Calculated properties

With DFT-r2SCAN, we obtain for Zr5Te3S (Cm, no. 8) a mean interatomic distance between tellurium and its 6 nearest neighbouring atoms of 2.964 Å and a mean interatomic distance between sulfur and its 6 nearest neighbouring atoms of 2.697 Å.